Calculated properties

r2SCAN run on orthorhombic Ti3Ta3Ge4 (Amm2) finished: reflectivity (450 nm) = 46 %, reflectivity (550 nm) = 49 %, reflectivity (633 nm) = 51 %, reflectivity (650 nm) = 52 %